Computed values

1. bare TiN(100), Cl atom (in Cl4Mo; bonded to Mo, and to Ti of the surface; one of 4 alike) of the adsorbed product of the step MoCl5 → MoCl4* + Cl*, coverage 0.86 per nm²: PBEsol ΔSCF on r²SCAN+rVV10 geometries (remark: its lab check passed, but had no case like this; the product may have lower forms) BE(Cl 2p3/2) relative to the Fermi edge with single-line experimental calibration 198.91 eV
2. cyclo[C(CH2CH3)CH2CH2CH2CH2] adsorbed on Ni/Si-terminated NiSi(010) (axes b < a < c): r²SCAN+rVV10//rev-vdW-DF2 (remark: the same calculation in rev-vdW-DF2 missed its lab check) formation energy w.r.t. CH$_{4}$(g) + H$_{2}$(g) 4.60 eV
3. SF$_{2}$⁺ + Br dissociation pathway of isolated SF$_{2}$Br⁺: ωB97M-V//ωB97X-D3(BJ) (remark: not checked against measurements) reaction energy for dissociation at 0 K 2.45 eV
4. bare tungsten(110), 1,2-ethanedithiol adsorbed, 1.13 nm² cell: transition-state theory on r²SCAN+rVV10 E$_{a}$(molecular desorption, 250 °C) in the Arrhenius rate law 3.07 eV, log10 of the prefactor of molecular desorption in s⁻¹ at 250 °C 19.5, decadic logarithm of the molecular desorption rate constant in s⁻¹ at 150 °C -17.1, decadic logarithm of the molecular desorption rate constant in s⁻¹ at 250 °C -10.1, decadic logarithm of the molecular desorption rate constant in s⁻¹ at 350 °C -5.4, decadic logarithm of the molecular desorption rate constant in s⁻¹ at 450 °C -2.0
5. w-Al$_{0.67}$Sc$_{0.33}$N(0001) capacitor (Al(111) electrodes, shorted, V = 0), 8 cation planes thick, ordered alloy with zigzag chains of the rarer cation, fcc Al strained to fit the film, abrupt single-domain model, with 1/3 N removed and 1/3 O added for each outermost cation at its top interface, polarized away from the top interface: PBEsol on r²SCAN+rVV10 geometries (remark: not checked against measurements; an electrode reconstructed in the reference capacitor) Δ(E$_{CBM}$ − E$_{F}$) at the top interface relative to the stoichiometric termination -0.12 eV
6. antipolar orthorhombic Pbca HfO$_{2}$, clamped to the polar phase's (011) plane at +1% biaxial strain, in its own lowest orientation: r2SCAN (remark: not checked against measurements) shortest axis of the pseudocubic unit cell 5.006 Å, intermediate edge length of the pseudocubic cell 5.071 Å, longest pseudocubic axis 5.299 Å
7. gas-phase dissociation WF5(NEt2) → WF5 + NEt2: PBE0-D3(BJ)//ωB97X-D3(BJ) (remark: not checked against measurements) D_0 3.06 eV
8. reactant complex of the gas-phase ligand exchange Ti(N(CH3)2)3Cp + AlH3 → TiH(N(CH3)2)2Cp + AlH2(N(CH3)2), singlet: r²SCAN-D4//ωB97X-D3(BJ) (remark: not checked against measurements) enthalpy relative to the separated reactants at 298 K -120.9 kJ/mol
9. zinc-blende GaAs in F-43m, N on As's site next to a vacancy of As, charge 0, spin 1/2, about C1 symmetry, nucleus: Ga with 1 N at 2.04 Å and 3 As at 2.49 to 2.50 Å, 3.41 Å from the atom with the most spin: HSE06 (remark: this charge is never the stable one; the isotropic part lacks core polarization) isotropic hf interaction constant a of ⁶⁹Ga 89.3 MHz, axial hyperfine coupling constant b of ⁶⁹Ga (with A∥ = a + 2b) 4.50 MHz
10. wurtzite AlN in P6$_{3}$mc, H at an interstitial site paired with interstitial N, charge +1, spin 1/2, about C1 symmetry, nucleus: N with 1 N at 1.34 Å and 2 Al at 1.85 to 1.86 Å, part of the defect and with the most spin: DD-PBE0 on HSE06 geometries isotropic ¹⁴N hfcc 23.0 MHz, dipolar hyperfine coupling T of ¹⁴N (A∥ = A$_{iso}$ + 2T) 34.0 MHz, ¹⁴N nuclear quadrupole coupling constant -4.96 MHz, spin density integrated over the atom's Voronoi cell 0.636 electrons
11. the aqueous cleavage of the Si-Cl bond of Si(OH)3-Cl by water, 3 further explicit waters, in pure water, associative path: r²SCAN-D4/SMD//B3LYP-D4 (remark: this method missed its lab check; the change with temperature is unreliable) log10(k$_{Eyring}$/s⁻¹) per bond at 80 °C in pure water 5.9, log10(k$_{Eyring}$/s⁻¹) per bond at 160 °C in pure water 5.6
12. a single Rh adatom on one layer of pseudomorphic Rh on Ir(111): transition-state theory on PBEsol with r²SCAN+rVV10's prefactor (remark: not checked against measurements; functionals disagree on its spin; the added element's arrangement is assumed) k$_{hop}$ per path along the easiest direction (T = 25 °C) 3.8e+09 s⁻¹, k$_{hop}$ per path along the easiest direction (T = 100 °C) 1.3e+10 s⁻¹, k$_{hop}$ per path along the easiest direction (T = 250 °C) 5.8e+10 s⁻¹
13. gaseous Si(OSiH3), name: (siloxo)silicon: binary-encounter-Bethe (BEB) theory on Hartree-Fock orbitals with an ωB97M-V threshold (remark: not checked against measurements) σ$_{max}$ (total electron-impact ionization) 9.08 Å², electron energy at the peak of the ionisation cross section 62 eV
14. beta-Si$_{3}$N$_{4}$ (0001) surface, 6.0 NH$_{2}$/nm² + 6.0 NH/nm², reaction N-H* + SiH(NMe2)3 → N-SiH(NMe2)2* + HNMe2 (first ligand exchange), 1.50 nm² cell: r²SCAN+rVV10 (remark: not checked against measurements) E$_{ads}$ before reaction (negative = bound) -0.62 eV, reaction energy from separated reactants to separated products -0.49 eV, reaction energy ΔE, separated reactants → adsorbed products (before desorption) -0.86 eV, desorption energy E$_{des}$ (gaseous product) 0.37 eV
15. O⁻ formation from gas-phase MoO$_{2}$Cl(NH$_{2}$)⁻ by neutral loss of MoOCl(NH$_{2}$): ωB97M-V//ωB97X-D3(BJ) (remark: not checked against measurements; unsure, as CCSD(T) disagrees; a structure keeps a stray imaginary mode; a ground state's spin is unsure) reaction energy for dissociation at 0 K 6.69 eV
16. the gas-phase dissociative electron attachment e⁻ + SiMe3(OPh) → SiMe2(OPh) + CH3⁻: r²SCAN-D4//ωB97X-D3(BJ) (remark: not checked against measurements) thermodynamic threshold energy at 0 K 3.79 eV